Relaxed structures from a DFT study of SiH3SiHSiH3 adsorbed on Si-terminated TaSi2(10-12) precovered with 17.7 Ta per nm²

They can include metastable forms and reference structures, such as a clean host or a free molecule. Learned potentials proposed many of the starting structures, and made any amorphous part.

A slab (H7Si63Ta54), relaxed in rev-vdW-DF2 with the first 45 atoms held:
124
Lattice="14.3049 0 0 -4.6427 10.6756 0 0 0 30" pbc="T T F"
Si 10.787 1.638 6
Si 6.519 2.264 6.038
Si -0.298 5.197 6
Si 9.74 5.822 6.038
Si 2.923 8.755 6
Si -1.344 9.381 6.038
Si 13.721 0.529 6.488
Si 2.636 4.087 6.488
Si 5.857 7.646 6.488
Ta 8.317 0.564 6.88
Si 4.068 1.101 6.86
Ta 11.538 4.123 6.88
Si 7.289 4.66 6.86
Ta 0.454 7.681 6.88
Si 10.509 8.218 6.86
Ta 0.257 3.004 7.31
Ta 3.478 6.563 7.31
Ta 6.698 10.121 7.31
Ta 1.67 0.107 7.74
Ta 4.891 3.665 7.74
Ta 8.112 7.224 7.74
Si 9.069 3.049 7.759
Si -2.015 6.607 7.759
Si 1.205 10.166 7.759
Si 12.182 1.921 8.132
Si 1.098 5.48 8.132
Si 4.319 9.038 8.132
Si 6.761 2.045 8.581
Si 2.493 2.671 8.62
Si 9.981 5.604 8.581
Si 5.714 6.229 8.62
Si -1.103 9.162 8.581
Si 8.935 9.788 8.62
Si 9.695 0.936 9.069
Si -1.389 4.494 9.069
Si 1.831 8.053 9.069
Si 0.042 1.508 9.442
Si 3.263 5.067 9.442
Si 6.483 8.625 9.442
Ta 4.291 0.971 9.461
Ta 7.512 4.53 9.461
Ta 10.733 8.088 9.461
Ta 10.536 3.411 9.891
Ta -0.548 6.97 9.891
Ta 2.672 10.528 9.891
Ta 11.95 0.488 10.343
Ta 0.86 4.045 10.337
Si 8.261 7.004 10.347
Ta 4.09 7.619 10.33
Si 5.029 3.442 10.363
Si -2.833 10.56 10.361
Si 8.148 2.329 10.723
Si 11.363 5.892 10.696
Si 0.303 9.45 10.693
Si 1.721 6.596 11.144
Si 2.732 2.437 11.211
Si 12.806 2.988 11.196
Si 5.944 5.988 11.18
Si 9.187 9.552 11.2
Si 4.911 10.164 11.197
Si 5.679 1.311 11.644
Si 8.901 4.839 11.626
Si -2.179 8.387 11.63
Si 10.289 1.928 12.032
Si -0.818 5.508 12.002
Si 2.446 9.053 12.004
Ta 3.486 4.915 12.097
Ta 6.704 8.469 12.055
Ta 0.325 1.36 12.178
Ta 3.362 0.186 12.422
Ta 6.554 3.783 12.422
Ta 9.763 7.301 12.445
Ta 7.945 0.866 12.843
Ta 11.183 4.401 12.773
Ta 0.111 7.94 12.758
Si 1.036 3.986 12.937
Si 12.02 0.23 12.992
Si 4.205 7.377 12.965
Si 6.884 6.266 13.491
Si 10.064 9.713 13.552
Si 3.304 2.71 13.691
Si 12.792 2.763 13.787
Si 1.961 6.566 13.775
Si 5.096 10.001 13.85
Ta 5.515 1.413 14.278
Ta 8.927 4.874 14.26
Ta -2.118 8.346 14.28
Ta -0.643 5.464 14.522
Ta 2.588 9.108 14.538
Ta 10.377 1.831 14.597
Si -0.07 9.779 14.571
Si 7.581 2.824 14.66
Si 10.968 6.247 14.651
Ta 5.045 4.491 14.792
Ta 2.144 0.497 14.894
Ta 8.361 8.023 14.877
Ta 13.343 0.619 15.138
Ta 5.524 7.846 15.113
Ta 0.591 2.779 15.17
Ta 2.296 4.651 15.283
Ta 8.217 0.653 15.927
Ta 11.623 4.043 15.854
Ta 0.54 7.621 15.926
Ta 6.595 10.083 16.042
Ta 3.362 6.834 16.095
Ta 7.133 5.585 16.174
Ta 3.755 2.215 16.296
Ta -3.925 9.096 16.273
Ta 1.093 10.592 16.697
Ta 9.031 3.272 16.804
Ta -1.951 6.761 16.77
Ta 6.284 2.71 16.914
Ta 9.644 6.195 16.941
Ta -1.376 9.503 16.951
Si 10.932 4.332 18.337
H 9.735 3.096 18.597
H 8.931 7.002 18.635
Si 9.749 6.019 19.593
H 12.837 2.413 19.953
Si 12.218 3.745 20.225
H -1.018 4.778 20.372
H 8.707 5.369 20.446
H 10.577 6.904 20.468
H 11.442 3.662 21.502

A slab (H7Si63Ta54), relaxed in rev-vdW-DF2 with the first 45 atoms held:
124
Lattice="14.3049 0 0 -4.6427 10.6756 0 0 0 30" pbc="T T F"
Si 10.787 1.638 6
Si 6.519 2.264 6.038
Si -0.298 5.197 6
Si 9.74 5.822 6.038
Si 2.923 8.755 6
Si -1.344 9.381 6.038
Si 13.721 0.529 6.488
Si 2.636 4.087 6.488
Si 5.857 7.646 6.488
Ta 8.317 0.564 6.88
Si 4.068 1.101 6.86
Ta 11.538 4.123 6.88
Si 7.289 4.66 6.86
Ta 0.454 7.681 6.88
Si 10.509 8.218 6.86
Ta 0.257 3.004 7.31
Ta 3.478 6.563 7.31
Ta 6.698 10.121 7.31
Ta 1.67 0.107 7.74
Ta 4.891 3.665 7.74
Ta 8.112 7.224 7.74
Si 9.069 3.049 7.759
Si -2.015 6.607 7.759
Si 1.205 10.166 7.759
Si 12.182 1.921 8.132
Si 1.098 5.48 8.132
Si 4.319 9.038 8.132
Si 6.761 2.045 8.581
Si 2.493 2.671 8.62
Si 9.981 5.604 8.581
Si 5.714 6.229 8.62
Si -1.103 9.162 8.581
Si 8.935 9.788 8.62
Si 9.695 0.936 9.069
Si -1.389 4.494 9.069
Si 1.831 8.053 9.069
Si 0.042 1.508 9.442
Si 3.263 5.067 9.442
Si 6.483 8.625 9.442
Ta 4.291 0.971 9.461
Ta 7.512 4.53 9.461
Ta 10.733 8.088 9.461
Ta 10.536 3.411 9.891
Ta -0.548 6.97 9.891
Ta 2.672 10.528 9.891
Ta 11.951 0.495 10.346
Ta 0.862 4.045 10.345
Ta 4.088 7.616 10.318
Si 5.027 3.439 10.358
Si 8.26 7.002 10.35
Si -2.837 10.564 10.361
Si 8.154 2.33 10.719
Si 11.363 5.887 10.707
Si 0.303 9.452 10.687
Si 1.725 6.586 11.14
Si 2.731 2.432 11.213
Si 12.79 3.007 11.221
Si 5.946 5.99 11.176
Si 9.183 9.553 11.193
Si 4.918 10.163 11.182
Si 5.682 1.303 11.638
Si 8.897 4.845 11.646
Si -2.171 8.39 11.615
Si 10.288 1.94 12.041
Si -0.819 5.519 12.022
Si 2.447 9.044 11.992
Ta 3.494 4.91 12.096
Ta 6.703 8.472 12.055
Ta 0.311 1.364 12.174
Ta 3.365 0.181 12.417
Ta 6.552 3.772 12.417
Ta 9.758 7.314 12.442
Ta 0.128 7.938 12.746
Ta 7.947 0.835 12.818
Ta 11.174 4.452 12.829
Si 1.035 3.973 12.946
Si 4.205 7.389 12.941
Si 12.027 0.233 12.99
Si 6.798 6.264 13.512
Si 10.063 9.715 13.53
Si 3.389 2.689 13.664
Si 12.783 2.804 13.832
Si 1.961 6.546 13.79
Si 5.12 10.022 13.838
Ta -2.089 8.342 14.234
Ta 5.577 1.381 14.278
Ta 8.847 4.915 14.304
Ta 2.596 9.091 14.524
Ta 10.406 1.848 14.599
Si 7.671 2.752 14.605
Ta -0.662 5.415 14.552
Si -0.058 9.783 14.575
Si 10.874 6.346 14.729
Ta 5.127 4.431 14.809
Ta 2.123 0.505 14.871
Ta 8.28 8.018 14.865
Ta 13.339 0.624 15.141
Ta 5.464 7.887 15.125
Ta 0.581 2.786 15.184
Ta 2.354 4.601 15.245
Ta 8.269 0.606 15.922
Ta 11.481 4.117 15.902
Ta 0.531 7.626 15.901
Ta 3.334 6.826 16.117
Ta 6.594 10.094 16.079
Ta 7.052 5.7 16.239
Ta 10.369 9.046 16.224
Ta 3.801 2.157 16.287
Ta 8.996 3.373 16.732
Ta 1.144 10.524 16.709
Ta -1.914 6.739 16.835
Ta 6.345 2.651 16.873
Ta -1.409 9.528 16.919
Ta 9.559 6.19 16.995
H -0.816 6.033 18.37
Si 10.765 7.94 18.59
H 9.525 6.726 18.863
Si -1.748 6.628 19.512
H -2.246 5.455 20.293
H -0.809 7.415 20.367
Si -3.885 9.06 20.637
H 9.115 9.783 20.551
H -2.778 10.048 20.808
H 10.39 8.154 21.828

A slab (H7Si63Ta54), relaxed in rev-vdW-DF2 with the first 45 atoms held:
124
Lattice="14.3049 0 0 -4.6427 10.6756 0 0 0 30" pbc="T T F"
Si 10.787 1.638 6
Si 6.519 2.264 6.038
Si -0.298 5.197 6
Si 9.74 5.822 6.038
Si 2.923 8.755 6
Si -1.344 9.381 6.038
Si 13.721 0.529 6.488
Si 2.636 4.087 6.488
Si 5.857 7.646 6.488
Ta 8.317 0.564 6.88
Si 4.068 1.101 6.86
Ta 11.538 4.123 6.88
Si 7.289 4.66 6.86
Ta 0.454 7.681 6.88
Si 10.509 8.218 6.86
Ta 0.257 3.004 7.31
Ta 3.478 6.563 7.31
Ta 6.698 10.121 7.31
Ta 1.67 0.107 7.74
Ta 4.891 3.665 7.74
Ta 8.112 7.224 7.74
Si 9.069 3.049 7.759
Si -2.015 6.607 7.759
Si 1.205 10.166 7.759
Si 12.182 1.921 8.132
Si 1.098 5.48 8.132
Si 4.319 9.038 8.132
Si 6.761 2.045 8.581
Si 2.493 2.671 8.62
Si 9.981 5.604 8.581
Si 5.714 6.229 8.62
Si -1.103 9.162 8.581
Si 8.935 9.788 8.62
Si 9.695 0.936 9.069
Si -1.389 4.494 9.069
Si 1.831 8.053 9.069
Si 0.042 1.508 9.442
Si 3.263 5.067 9.442
Si 6.483 8.625 9.442
Ta 4.291 0.971 9.461
Ta 7.512 4.53 9.461
Ta 10.733 8.088 9.461
Ta 10.536 3.411 9.891
Ta -0.548 6.97 9.891
Ta 2.672 10.528 9.891
Ta 11.95 0.488 10.345
Ta 0.862 4.046 10.343
Si 8.258 6.999 10.349
Ta 4.092 7.616 10.326
Si 5.034 3.442 10.363
Si -2.835 10.562 10.36
Si 8.144 2.334 10.728
Si 11.366 5.887 10.697
Si 0.305 9.452 10.69
Si 1.722 6.594 11.145
Si 2.731 2.433 11.211
Si 12.801 2.996 11.203
Si 5.949 5.989 11.186
Si 9.189 9.554 11.193
Si 4.914 10.16 11.191
Si 8.892 4.838 11.639
Si -2.177 8.394 11.619
Si 5.68 1.306 11.657
Si 10.287 1.933 12.029
Si -0.818 5.509 12.014
Si 2.445 9.047 11.989
Ta 3.49 4.915 12.092
Ta 6.712 8.466 12.059
Ta 0.317 1.359 12.171
Ta 3.364 0.184 12.413
Ta 6.537 3.775 12.447
Ta 9.766 7.309 12.431
Ta 7.95 0.852 12.833
Ta 11.174 4.415 12.79
Ta 0.116 7.942 12.752
Si 1.035 3.976 12.944
Si 12.03 0.235 12.986
Si 4.199 7.38 12.969
Si 6.838 6.261 13.522
Si 10.053 9.709 13.539
Si 3.387 2.716 13.655
Si 12.8 2.793 13.804
Si 1.946 6.551 13.782
Si 5.108 10.009 13.834
Ta -2.113 8.359 14.249
Ta 5.562 1.402 14.314
Ta 8.896 4.894 14.282
Ta -0.672 5.452 14.544
Ta 2.58 9.059 14.51
Ta 10.423 1.869 14.587
Si 10.919 6.297 14.642
Si -0.058 9.784 14.574
Si 7.675 2.773 14.677
Ta 5.07 4.507 14.826
Ta 2.135 0.508 14.861
Ta 8.339 8.012 14.87
Ta 13.348 0.612 15.132
Ta 5.495 7.878 15.139
Ta 0.579 2.783 15.185
Ta 2.313 4.618 15.254
Ta 8.311 0.556 15.894
Ta 11.546 4.11 15.895
Ta 0.514 7.639 15.929
Ta 6.577 10.115 16.049
Ta 3.335 6.826 16.101
Ta 7.113 5.642 16.227
Ta -3.915 9.082 16.243
Ta 3.761 2.196 16.274
Ta -2.001 6.836 16.731
Ta 1.19 10.513 16.721
Ta 9.1 3.308 16.832
Ta 9.642 6.098 16.908
Ta -1.381 9.593 16.925
Ta 6.3 2.685 16.957
Si 8.149 1.342 18.351
H 9.35 2.609 18.631
H 5.574 3.497 18.641
Si 6.469 2.579 19.598
H 5.492 10.215 19.971
Si 8.77 0.087 20.246
H 3.165 9.629 20.396
H 5.535 1.795 20.461
H 7.172 3.573 20.469
H 8.814 0.862 21.524

A slab (H7Si63Ta54), relaxed in rev-vdW-DF2 with the first 45 atoms held:
124
Lattice="14.3049 0 0 -4.6427 10.6756 0 0 0 30" pbc="T T F"
Si 10.787 1.638 6
Si 6.519 2.264 6.038
Si -0.298 5.197 6
Si 9.74 5.822 6.038
Si 2.923 8.755 6
Si -1.344 9.381 6.038
Si 13.721 0.529 6.488
Si 2.636 4.087 6.488
Si 5.857 7.646 6.488
Ta 8.317 0.564 6.88
Si 4.068 1.101 6.86
Ta 11.538 4.123 6.88
Si 7.289 4.66 6.86
Ta 0.454 7.681 6.88
Si 10.509 8.218 6.86
Ta 0.257 3.004 7.31
Ta 3.478 6.563 7.31
Ta 6.698 10.121 7.31
Ta 1.67 0.107 7.74
Ta 4.891 3.665 7.74
Ta 8.112 7.224 7.74
Si 9.069 3.049 7.759
Si -2.015 6.607 7.759
Si 1.205 10.166 7.759
Si 12.182 1.921 8.132
Si 1.098 5.48 8.132
Si 4.319 9.038 8.132
Si 6.761 2.045 8.581
Si 2.493 2.671 8.62
Si 9.981 5.604 8.581
Si 5.714 6.229 8.62
Si -1.103 9.162 8.581
Si 8.935 9.788 8.62
Si 9.695 0.936 9.069
Si -1.389 4.494 9.069
Si 1.831 8.053 9.069
Si 0.042 1.508 9.442
Si 3.263 5.067 9.442
Si 6.483 8.625 9.442
Ta 4.291 0.971 9.461
Ta 7.512 4.53 9.461
Ta 10.733 8.088 9.461
Ta 10.536 3.411 9.891
Ta -0.548 6.97 9.891
Ta 2.672 10.528 9.891
Ta 0.858 4.046 10.334
Ta 4.092 7.621 10.326
Ta 11.952 0.479 10.363
Si 5.028 3.441 10.365
Si 8.254 7.006 10.351
Si -2.834 10.562 10.356
Si 8.144 2.331 10.71
Si 11.375 5.885 10.686
Si 0.299 9.454 10.69
Si 1.721 6.595 11.143
Si 2.73 2.439 11.215
Si 12.81 2.996 11.205
Si 5.948 5.991 11.174
Si 9.197 9.545 11.21
Si 4.913 10.155 11.199
Si 5.66 1.315 11.65
Si 8.912 4.84 11.616
Si -2.168 8.384 11.623
Si 10.272 1.95 12.024
Si -0.812 5.522 12.014
Si 2.437 9.055 12.003
Ta 3.483 4.91 12.101
Ta 6.712 8.465 12.088
Ta 0.321 1.351 12.184
Ta 3.346 0.179 12.429
Ta 6.564 3.786 12.415
Ta 9.787 7.291 12.422
Ta 0.123 7.945 12.749
Ta 7.929 0.893 12.829
Ta 11.196 4.416 12.782
Si 1.033 3.999 12.933
Si 4.187 7.367 12.945
Si 12.029 0.304 13.003
Si 6.86 6.224 13.486
Si -4.182 9.695 13.545
Si 3.241 2.707 13.717
Si 12.8 2.787 13.832
Si 1.963 6.568 13.774
Si 4.996 9.975 13.786
Ta 8.941 4.839 14.244
Ta 5.471 1.431 14.284
Ta -2.095 8.31 14.273
Ta -0.665 5.444 14.542
Ta 2.571 9.095 14.548
Ta 10.329 1.838 14.56
Si -0.069 9.77 14.563
Si 7.564 2.816 14.654
Si 10.947 6.251 14.72
Ta 4.999 4.516 14.766
Ta 2.193 0.486 14.943
Ta 8.439 7.848 14.853
Ta 13.447 0.629 15.106
Ta 5.493 7.804 15.092
Ta 0.644 2.789 15.16
Ta 2.281 4.691 15.32
Ta 6.676 10.038 15.723
Ta 8.193 0.65 15.912
Ta 11.573 4.008 15.877
Ta 0.555 7.609 15.927
Ta 7.097 5.553 16.143
Ta 3.368 6.843 16.151
Ta 3.729 2.258 16.326
Ta -3.888 9.008 16.267
Ta 9.029 3.308 16.741
Ta 1.057 10.614 16.69
Ta -1.881 6.711 16.85
Ta 6.274 2.731 16.891
Ta 9.584 6.072 16.985
Ta -1.365 9.446 16.967
Si 11.466 4.734 18.364
H -1.622 5.954 18.63
H 8.916 6.856 18.707
Si 9.845 5.97 19.649
H -0.929 2.727 19.869
Si 12.074 3.38 20.195
H 11.012 2.34 20.353
H 8.931 5.192 20.539
H 10.561 6.983 20.485
H 12.212 4.13 21.482
